Computed values

crystal; space group; system; functional; remark; result
Ba2Pd4AuSb3; #115; -; GGA-PBEsol; -; density of states within about 0.2 eV of the Fermi level 0.485 states/eV per atom
Ag4Co; #72; -; GGA-PBEsol; doubtful; "density of states within about 0.2 eV of the Fermi level 0.734 states/eV per atom; largest spin moment on one atom 1.653 μB"
RhNi3Pd2; #123; -; r²SCAN; -; "density of states within about 0.2 eV of the Fermi level 1.053 states/eV per atom; spin polarisation near the Fermi level -69.43 %; largest spin moment on one atom 0.993 μB"
CuInSn; F-43m; +2% uniaxial strain along [100]; MVS; -; "density of states within about 0.2 eV of the Fermi level 0.327 states/eV per atom; mean Fermi velocity 11.48 10⁵ m/s"
TiMoTaC3; #156; at p = 8 GPa; DFT-LDA; -; density of states within about 0.2 eV of the Fermi level 0.392 states/eV per atom
YB6 (yttrium hexaboride); #221; [111] axis strained uniaxially by +2%; GGA-PBEsol; -; "density of states within about 0.2 eV of the Fermi level 0.120 states/eV per atom; energy relative to the unstrained cell 1.043 meV/atom; uniaxial stress, positive in tension 1.667 GPa"
BaCaCu2As2; #164; -; r²SCAN+D3(BJ); -; density of states within about 0.2 eV of the Fermi level 0.104 states/eV per atom
In4AlN3Sb2; #8; -; HSE; -; density of states within about 0.2 eV of the Fermi level 0.118 states/eV per atom